| Formula | Space group | System | Method | Electron work function [eV] |
|---|---|---|---|---|
| PdPb$_{2}$Sn$_{2}$(1 0 0) surface | No. 13 | t$_{film}$ = 18.1 Å | GGA-PBEsol | 3.93 |
| HfPtSi$_{2}$(1 0 0) surface | No. 31 | t$_{film}$ = 8.2 Å | revPBE | 4.03 |
| CoAgSb$_{2}$(10$\bar{1}$0) surface | No. 164 | t$_{film}$ = 13.9 Å | DFT-LDA | 4.74 |
| PbGe(1 1 0) surface | No. 216 | t$_{film}$ = 9.1 Å | GGA-PBEsol | 4.25 |